Q: What does DFT (PBEsol) give for Zn2Sn2BiAsSb2 (P1)?
A: The average distance from Bi to its 4 nearest neighbors is 2.792 Å.

Task: estimate the HSE06 hybrid DFT result for Rb2Mg2BiAs (Imma, No. 74).
Answer: average distance from Bi to its 4 nearest neighbors 2.994 Å

Q: What does HSE06 hybrid DFT give for ScBiGa4Al2N8 (Pm)?
A: The average distance from Bi to its 4 nearest neighbors is 2.283 Å and the average distance from Sc to its 4 nearest neighbors is 2.099 Å.

Q: What does r2SCAN meta-GGA give for Cd2Sn2BiSb3 (C2)?
A: The average distance from Bi to its 4 nearest neighbors is 2.916 Å and the average distance from Sb to its 4 nearest neighbors is 2.834 Å.

Task: estimate the r²SCAN+D3(BJ) result for Bi4SSeTe4 (Cm, No. 8).
Answer: average distance from Bi to its 4 nearest neighbors 3.010 Å